Computed values

Within CHGNet 0.3.0+D3(BJ) (machine-learned potential), orthorhombic La4PtO8 [Cmmm] is found to have a lowest optical phonon frequency at Γ (imaginary shown as negative) of -125.3 cm-1.

tetragonal Cu5WSi4 [P4/mmm] was studied in DFT (PBEsol), where its lowest optical phonon frequency at Γ (imaginary shown as negative) equals 52.67 cm-1.